crystal & space group & method & calculated E_g (direct) [eV] \\
\hline
Cu2MgGeTe4 & I-4 & mBEEF & 0.273 \\
ClI & P2₁/c, No. 14 & HSE06+D3 & 2.483 \\